DFT results

PBEsol+DMFT gives CsVS3 (C2221) a largest paramagnetic-state d-shell local moment at long times of 0.093 Bohr magnetons and a max. instantaneous d moment of 1.727 Bohr magnetons.
DD-r2SCANH predicts that IGZO (R3m, no. 160) has a computed bandgap of 3.7 eV. Measurements on InGaZnO4 (R-3m) find a band gap of 3.5 eV (single crystal).
DFT (LDA) predicts that Y2C3N6 (C2/m, no. 12) (remark: doubtful: it includes the strain energy of another functional's geometry) has a formation enthalpy of -1.0 eV per atom.
r2SCAN+rVV10+SOC predicts that Ni4TeS3 (Pm) (+0.75% uniaxial strain along [100]) has a computed bandgap of 0.0 eV.
DFT-PBEsol gives Rb2YbCl4 (I4/mmm, no. 139) a bulk modulus B of 21 GPa.
HLE17 predicts that PtCuPSe2 (Cmc21, no. 36) has a near-Fermi-level density of states (DOS, window half-width ≈ 0.2 eV) of 0.138 states/eV per atom.
DFT-HSE06 predicts that BaSbAs (Amm2, no. 38) (at 1.5 GPa) has a cell volume per atom of 31 Å³ per atom.
vdW-DF predicts that Ni6Zn2N (P4/mmm, no. 123) has a computed bandgap of 0.0 eV.